Calculated properties

- InGaZnO<sub>4</sub> in the amorphous state, Zn atom (neighbours O at 1.90, 1.99 and 1.99 Å; nearest metal Zn at 2.65 Å; 1.78 Å from the defect) at an O vacancy (charge +1; the missing O was bonded to 1 Ga and 3 Zn; nearest metals Zn at 1.8 Å, Zn at 1.9 Å, Zn at 2.6 Å, Ga at 3.0 Å and In at 3.4 Å): HSE06 on r2SCAN geometries (remark: not checked against measurements; a learned potential made the glass; the isotropic part lacks core polarization; this form is never the stable one in HSE06) isotropic ⁶⁷Zn hyperfine coupling 229 MHz, principal ⁶⁷Zn hyperfine value (smallest in size) 218 MHz, principal ⁶⁷Zn hyperfine value (middle in size) 222 MHz, principal ⁶⁷Zn hyperfine value (largest in size) 248 MHz